Pt2GeSi (Pmc21), +0.75% uniaxial strain along [010] by LAK => theoretical E_gap 0.00 eV